[ωB97M-V//r2SCAN+rVV10] HNMe2 adsorbed on fluorinated wurtzite ZnO(0001), with 5.6 bridging F per nm², 0.92 intact molecules per nm² (remark: not checked against measurements; the slab has an unscreened polarization field; a bond of the surface opens): E_slab+ads − E_slab − E_ads,free = -1.62 eV
[optB88-vdW//rev-vdW-DF2] AlI3 adsorbed on Al-terminated γ-TiAl(110) precovered with 8.8 Cl per nm², 1.37 nm² cell (remark: the same calculation in rev-vdW-DF2 missed its lab check on clean surfaces; the surface itself rearranges; the layer rearranges into a higher form than its reference, and a lower one may exist; the layer has a lower arrangement that the search missed; the search may have missed a lower arrangement of the layer; may include a further rebuilding of the surface; the layer is metastable): chemisorption or physisorption energy (negative if bound) = -1.46 eV